Computed values

At the diffusion Monte Carlo on cohesion (with LDA's fixed nodes) level, CaTe3O8 (C2/c) shows a diffusion Monte Carlo cohesive energy of 3.90 eV/atom.

At the an optimally tuned hybrid with spin-orbit coupling level, Bi2ClF5 (No. 71) shows a theoretical energy band gap of 5.30 eV.

At the DFT (r2SCAN) level, the iron nickel silicide Fe4Ni15Si (No. 123) (remark: not an altermagnet) shows a spin polarisation of the current along its most favourable direction of 0.00 %, a largest altermagnetic band splitting of 0.00 eV and a mean altermagnetic band splitting of 0.000 eV.

According to diffusion Monte Carlo on cohesion (with LDA's fixed nodes, against r2SCAN), brownmillerite dicalcium aluminate has a cohesive energy correction ΔE_coh from diffusion quantum Monte Carlo of -0.09 eV/atom.